1. Bi5Ca8S (space group I-4), neutral Ca vacancy (V_Ca) (9-fold site), 28-atom cell, from the pure elements: WC (remark: doubtful: it includes the strain energy of another functional's geometry) formation enthalpy 2.70 eV
2. IrLiCs2Br6(11-20) surface (space group P-3m1), 14.9 Å film: LDA CBM depth below vacuum 3.87 eV
3. Ga4ZnPt3Y2 (space group P-4m2), neutral Zn-on-Y antisite defect (Zn_Y), 30-atom cell: r²SCAN DOS near E_F (about ±0.4 eV) 0.447 states/eV per atom
4. Zn2PdAgTi8 (space group I4/mmm): GGA-PBEsol average volume per atom 15.9 A^3/atom
5. Sc4GeS3, (100) film, about 8 Å thick: SG4 electron work function 3.21 eV
6. Co2Fe3Si3 (space group Cmmm): r²SCAN theoretical band gap 0.00 eV
7. PtPd3Ge2(001) surface (space group C2/c), 5.7 Å film: BLYP electron work function 4.34 eV
8. TaRbSBr4 (space group C2): r2SCAN50 theoretical largest energy gap near the Fermi level 5.611 eV, theoretical highest occupied to lowest unoccupied eigenvalue gap 5.611 eV
9. ordered Mg0.2Cd0.8O(001) surface (space group I4/m), 4.6 Å film: r2SCAN+D3(BJ) theoretical minimum direct band gap 1.464 eV
10. SnAg6Mg8 (space group R-3): optPBE-vdW DOS near E_F (about ±0.4 eV) 0.343 states/eV per atom
11. Al2NbHf3C2(11-20) surface (space group P3m1), 6.4 Å film: HISS electron work function 3.22 eV
12. Ni2Ti4P3 (space group Amm2), neutral Ti vacancy (V_Ti) (site 3 of 3), 36-atom cell: LDA DOS near E_F (about ±0.4 eV) 0.655 states/eV per atom
13. Ni2PbPtO6 (space group R3), neutral Li interstitial, 40-atom cell: HISS total spin moment per cell 0.062 Bohr magnetons, highest spin moment of any atom 1.726 Bohr magnetons
14. TiNb2Ta3C6 (space group P1), neutral C vacancy (V_C) (site 5 of 6), 24-atom cell, from the pure elements: PET-MAD-S 1.6 (machine-learned potential) formation enthalpy 0.91 eV
15. Ni6PdPt (space group P4/mmm): GGA-PBEsol DOS near E_F (about ±0.4 eV) 1.492 states/eV per atom, spin polarisation near the Fermi level -56.14 %, highest spin moment of any atom 0.739 Bohr magnetons
16. Al5CuPtCo, (110) thin film, about 8 Å thick, with Ti for the outermost Al: HSE theoretical band gap 0.00 eV